At the r2SCAN+D3(BJ) level, a two-dimensional structure of trigonal Li₂PdBr₆ in P-31m, no. 162 (thickness 1 layer) shows a cleavage energy of 0.19 J/m2.
At the SG4 level, F replacing B (site 2 of 6) in monoclinic Na₃B₂₀ in P2/m, no. 10 (1 in every 40 substituted) shows a density of states within about 0.4 eV of the Fermi level of 0.086 states/eV per atom.